Simulation summary

La2Rh3Zn (space group R-3m)
functional: DFT (PBEsol)
average DOS within approximately ±0.2 eV of the Fermi level: 0.507 states/eV per atom
GH: 38.97 GPa
polycrystalline Young's modulus (Hill): 106.1 GPa
single-crystal elastic constant C11: 189.2 GPa
single-crystal elastic constant C12: 74.00 GPa
single-crystal elastic constant C13: 102.0 GPa

GdAu2Mg (space group Fm-3m)
functional: DFT (r2SCAN)
average DOS within approximately ±0.2 eV of the Fermi level: 0.585 states/eV per atom
average vF: 6.896 10⁵ m/s
spin polarisation near the Fermi level: -0.84 %
GH: 7.40 GPa
polycrystalline Young's modulus (Hill): 21.61 GPa
single-crystal elastic constant C11: 118.6 GPa

A15 trimolybdenum silicide (space group Pm-3n), -3% equibiaxial strain in (001)
functional: DFT (r2SCAN)
remark: doubtful
average DOS within approximately ±0.2 eV of the Fermi level: 0.457 states/eV per atom

RuRhCo2Al4 (space group I4/mmm), +1.5% equibiaxial strain in (001)
functional: optB88-vdW
average DOS within approximately ±0.2 eV of the Fermi level: 0.303 states/eV per atom

CoPtNi2Si5 (space group Imm2), +4.5% equibiaxial strain in (001)
functional: vdW-DF-cx
average DOS within approximately ±0.2 eV of the Fermi level: 0.423 states/eV per atom

Rh5Pd2Zn (space group I4/mmm), in the Pt5Pd2Zn lattice
functional: optPBE-vdW
average DOS within approximately ±0.2 eV of the Fermi level: 1.588 states/eV per atom

Ba3In2Bi4 (space group C2/m), [001] axis strained uniaxially by +0.5%
functional: DFT (PBEsol)
average DOS within approximately ±0.2 eV of the Fermi level: 0.259 states/eV per atom
strain energy per atom: 0.006 meV/atom
uniaxial stress (tension positive): 0.117 GPa

BaScB2O6 (space group R-3), [1-100] axis strained uniaxially by +2%
functional: DFT (PBEsol)
average DOS within approximately ±0.2 eV of the Fermi level: 0.556 states/eV per atom
strain energy per atom: 1.860 meV/atom
uniaxial stress (tension positive): 2.458 GPa

FePdB2 (space group Imma), in the FeNiB2 lattice
functional: DFT (PBEsol)
average DOS within approximately ±0.2 eV of the Fermi level: 0.443 states/eV per atom
spin polarisation near the Fermi level: -31.36 %
maximum local spin moment: 0.673 μ_B

Si2CGe (space group C2/m)
functional: BLYP
remark: doubtful: a label or description may not fit the structure that was computed
average DOS within approximately ±0.2 eV of the Fermi level: 0.316 states/eV per atom

SrCu (space group Pm-3m)
functional: LAK
average DOS within approximately ±0.2 eV of the Fermi level: 0.742 states/eV per atom
average vF: 6.342 10⁵ m/s

TaMo2 (space group Fd-3m)
functional: HLE17
average DOS within approximately ±0.2 eV of the Fermi level: 1.246 states/eV per atom

α-iron, [111] axis strained uniaxially by -2.4%
functional: MVS
average DOS within approximately ±0.2 eV of the Fermi level: 0.621 states/eV per atom
average vF: 5.043 10⁵ m/s
spin polarisation near the Fermi level: -62.86 %
maximum local spin moment: 2.659 μ_B
measured: unstrained Fe (bcc, Im-3m): ordered moment 2.2 μB (for Fe, 0 K, neutron diffraction)

Be2Hf (space group P6/mmm)
functional: DFT (LDA)
average DOS within approximately ±0.2 eV of the Fermi level: 0.547 states/eV per atom
average vF: 4.755 10⁵ m/s

PtAu2AgIn2 (space group R3m), under 6 GPa pressure
functional: BLYP
average DOS within approximately ±0.2 eV of the Fermi level: 0.366 states/eV per atom

HfTaSnTe6 (space group P3m1)
functional: MS2
average DOS within approximately ±0.2 eV of the Fermi level: 0.479 states/eV per atom

PbGe3 (space group P-4m2)
functional: hybrid DFT (HSE06)
average DOS within approximately ±0.2 eV of the Fermi level: 0.040 states/eV per atom

SrHg2InBi (space group C2/m), +2% biaxial strain in the (010) plane
functional: DFT (PBEsol)
average DOS within approximately ±0.2 eV of the Fermi level: 0.307 states/eV per atom
mean in-plane stress (negative in compression): 0.687 GPa

SrZnSi (space group P-6m2), on the lattice of LaZnSi
functional: SCAN+rVV10
average DOS within approximately ±0.2 eV of the Fermi level: 0.322 states/eV per atom
average vF: 4.006 10⁵ m/s

CoNi2Se4 (space group C2/m), (010) plane strained biaxially by +1%, remaining dimensions unchanged
functional: DFT (r2SCAN)
average DOS within approximately ±0.2 eV of the Fermi level: 0.591 states/eV per atom
strain energy per atom: 1.913 meV/atom
mean in-plane stress (negative in compression): 2.047 GPa

AlIrLi2 (space group I4/mmm)
functional: AM05
remark: doubtful
average DOS within approximately ±0.2 eV of the Fermi level: 0.439 states/eV per atom
average vF: 6.093 10⁵ m/s

MoAl2 (space group P6422)
functional: r2SCAN+SOC
average DOS within approximately ±0.2 eV of the Fermi level: 0.712 states/eV per atom

Ru9Co (space group P-6m2)
functional: DFT (PBEsol)
average DOS within approximately ±0.2 eV of the Fermi level: 0.857 states/eV per atom
spin polarisation near the Fermi level: -5.13 %
maximum local spin moment: 1.348 μ_B

Ag3InSnBi (space group R3), shear strain of +4.5% between the [0001] and [1-100] directions
functional: MS-PBEl
average DOS within approximately ±0.2 eV of the Fermi level: 0.355 states/eV per atom